Calculated properties

PBEsol+D3(BJ) gives SeTe<sub>2</sub> (No. 5) (remark: doubtful: it relaxed to a cell whose proportions differ from the given one's by over 8%) an energy of mixing from Se and Te in the P3121 structure of -30.87 meV/atom.